Within DFT (PBEsol), HgBH5 (C2/c) is found to have a volume of 10.0 Å^3/atom. Ge3Ga2Se3Te3 (R3m) was studied in rev-vdW-DF2, where its volume equals 24.9 Å^3/atom.